DFT results

Formula, Space group, Case, Method, Remark, Result
ordered Ga0.75Al0.25Se0.75S0.25, "P3m1, #156", under biaxial strain of -1.5% in the (0001) plane, HSE06+D3, -, "calculated smallest direct gap 2.662 eV; energy relative to the unstrained cell 4.785 meV/atom; mean in-plane stress, positive in tension -2.003 GPa"
ordered Mg0.2Hg0.8Se0.2Te0.8, "Imm2, #44", -, PET-OMAD-S (machine-learned potential), -, energy of formation -0.28 eV/atom
C6F4I2, "P21/c, #14", under biaxial strain of -2% in the (001) plane, DFT (LDA), -, calculated smallest direct gap 3.070 eV
Sc3SbIn2F14, "Imm2, #44", -, DFT (r2SCAN), -, calculated smallest direct gap 4.146 eV
HfPdHg2, P4/mmm, -, RPA@r2SCAN, -, energy of formation -0.10 eV/atom
MnFe4Co2Pd, "I4/mmm, #139", -, HSEsol, -, calculated band gap 0.00 eV
ordered Ga0.25Al0.75P0.5Sb0.5, "Amm2, #38", -2% [001] uniaxial strain, hybrid DFT (HSE06), -, mean electron mass 0.20 m_e
PdPtSe2O6, P-1, "-3% uniaxial strain along [001], other dimensions held", rSCAN, -, calculated smallest direct gap 1.455 eV
B3AlP3As, "Pmm2, #25", -, GFN1-xTB (tight binding), -, transverse speed of sound in a polycrystal 4.770 km/s; elastic Debye temperature 649.9 K
LaPtPb2Si, "I4mm, #107", +2.4% [110] uniaxial strain, PET-OMAD-S (machine-learned potential), -, "energy relative to the unstrained cell 2.595 meV/atom; uniaxial stress, positive in tension 1.331 GPa"
Y4SnWS2, "P2/m, #10", -, HSE03, -, volume 23.6 Å³/atom
TiZnAu, "I4mm, #107", -, DFT (LDA), -, net moment 0.00 μB/atom
Li2MnCl4, I-42m, -, DFT (LDA), without LO-TO splitting, top optical phonon 388 cm-1
HfPtS4, "P-1, #2", using the HfPtSe4 cell parameters, rev-vdW-DF2, "doubtful: a control may not isolate what it is meant to, or may not be quite as described", calculated smallest direct gap 1.077 eV
InAl11O17, "P63/mmc, #194", -, DFT (r2SCAN), -, lowest optical phonon at the zone centre (negative if imaginary) 39.61 cm⁻¹; mean electronic relative permittivity 3.069; long-wavelength refractive index (mean over directions) 1.752; birefringence (extraordinary less ordinary index) 0.017
ordered KSbTe0.5Se1.5, "P1, #1", -, hybrid DFT (HSE06), -, calculated smallest direct gap 1.848 eV
InGa6As5Bi2, "Imm2, #44", -, DFT (r2SCAN), -, lattice constant a 4.160 Å; lattice constant b 4.192 Å; lattice constant c 41.73 Å; density 6.050 g/cm³; mean distance to the nearest neighbour 2.541 Å; shortest distance from As to its first shell of neighbours 2.490 Å
Mg2AgAu3Hg10, Cm, -, hybrid DFT (HSE06), -, volume 22.9 Å³/atom
Ca2FeRh3, "R-3m, #166", -, DFT (r2SCAN), not the ground state, density of states within about 0.4 eV of the Fermi level 0.719 states/eV per atom; largest spin moment on one atom 3.121 μB
SrZrO3, Pnma, -, HSE06+BSE, -, refractive index at 589 nm with excitons 2.163
FeMnCo2Pd8, "P-31m, #162", -, PBEsol+DMFT, -, calculated band gap 0.00 eV
BaPt2B2, "I4/mmm, #139", -, PET-OMat-S (machine-learned potential), -, lowest optical phonon at the zone centre (negative if imaginary) 63.53 cm⁻¹
Ti8Sn, "I4/mmm, #139", -, GFN1-xTB (tight binding), -, volume 18.1 Å³/atom
NpAsS, P4/nmm, +0.5% biaxial strain in the (001) plane, DFT (r2SCAN), -, "density of states within about 0.2 eV of the Fermi level 0.521 states/eV per atom; spin polarisation near the Fermi level 70.89 %; largest spin moment on one atom 3.563 μB; energy relative to the unstrained cell 0.765 meV/atom; mean in-plane stress, positive in tension 1.062 GPa"